Calculated properties

With scalar-relativistic r²SCAN, we obtain for a single gas-phase pair of neutral Al and Cu atoms (interaction energy as a fraction of the bare internuclear repulsion, lowest state identified) (remark: not checked against measurements) a screening function at an interatomic distance of 0.5 Å of 0.0683, a screening function at an interatomic distance of 0.6 Å of 0.0473, a screening function at an interatomic distance of 0.7 Å of 0.0332, a screening function at an interatomic distance of 0.8 Å of 0.0222, a screening function at an interatomic distance of 0.9 Å of 0.0148 and a screening function at an interatomic distance of 1 Å of 0.00991. Calculations on an isolated pair of neutral Ru and Pd atoms (lowest electronic state found, the interaction energy over the bare nuclei's repulsion) with scalar-relativistic r²SCAN (remark: not checked against measurements) yield a screening function at an interatomic distance of 1.4 Å of 0.00136, a screening function at an interatomic distance of 1.5 Å of 0.000863, a screening function at an interatomic distance of 1.6 Å of 0.000520, a screening function at an interatomic distance of 1.8 Å of 0.000113, a screening function at an interatomic distance of 2 Å of -9.33e-05 and a screening function at an interatomic distance of 2.2 Å of -0.000174. Calculations on a single gas-phase pair of neutral Mo and Ir atoms (interaction energy as a fraction of the bare internuclear repulsion, lowest state identified) with scalar-relativistic r²SCAN (remark: not checked against measurements; lacks spin-orbit coupling, which matters here) yield a screening function at an interatomic distance of 1.8 Å of -5.05e-05 and a screening function at an interatomic distance of 2 Å of -0.000142. Calculations on an isolated pair of neutral Sn and Au atoms (lowest electronic state found, the interaction energy over the bare nuclei's repulsion) with scalar-relativistic r²SCAN (remark: not checked against measurements) yield a screening function at an interatomic distance of 0.9 Å of 0.00807, a screening function at an interatomic distance of 1 Å of 0.00570, a screening function at an interatomic distance of 1.1 Å of 0.00405, a screening function at an interatomic distance of 1.2 Å of 0.00288, a screening function at an interatomic distance of 1.3 Å of 0.00200 and a screening function at an interatomic distance of 1.4 Å of 0.00138. Calculations on an isolated pair of neutral Cu and Os atoms (lowest electronic state found, the interaction energy over the bare nuclei's repulsion) with scalar-relativistic r²SCAN (remark: not checked against measurements) yield a screening function at an interatomic distance of 0.35 Å of 0.0855, a screening function at an interatomic distance of 0.4 Å of 0.0660, a screening function at an interatomic distance of 0.45 Å of 0.0519, a screening function at an interatomic distance of 0.5 Å of 0.0414, a screening function at an interatomic distance of 0.6 Å of 0.0264 and a screening function at an interatomic distance of 0.7 Å of 0.0166. Calculations on the Te + Te system (two neutral atoms in free space) (interaction energy as a fraction of the bare internuclear repulsion, lowest state identified) with scalar-relativistic r²SCAN (remark: not checked against measurements) yield a screening function at an interatomic distance of 0.8 Å of 0.0160, a screening function at an interatomic distance of 0.9 Å of 0.0115, a screening function at an interatomic distance of 1 Å of 0.00813, a screening function at an interatomic distance of 1.1 Å of 0.00580, a screening function at an interatomic distance of 1.2 Å of 0.00419 and a screening function at an interatomic distance of 1.3 Å of 0.00306. With scalar-relativistic r²SCAN, we obtain for a single gas-phase pair of neutral Fe and Mo atoms (interaction energy as a fraction of the bare internuclear repulsion, lowest state identified) (remark: not checked against measurements) a screening function at an interatomic distance of 1.2 Å of 0.00244, a screening function at an interatomic distance of 1.3 Å of 0.00141, a screening function at an interatomic distance of 1.4 Å of 0.000759, a screening function at an interatomic distance of 1.5 Å of 0.000359, a screening function at an interatomic distance of 1.6 Å of 0.000134 and a screening function at an interatomic distance of 1.8 Å of -2.68e-05. With scalar-relativistic r²SCAN, we obtain for a single gas-phase pair of neutral Be and Co atoms (interaction energy as a fraction of the bare internuclear repulsion, lowest state identified) (remark: not checked against measurements) a screening function at an interatomic distance of 0.1 Å of 0.501, a screening function at an interatomic distance of 0.125 Å of 0.438, a screening function at an interatomic distance of 0.15 Å of 0.385, a screening function at an interatomic distance of 0.2 Å of 0.296, a screening function at an interatomic distance of 0.25 Å of 0.228 and a screening function at an interatomic distance of 0.3 Å of 0.177.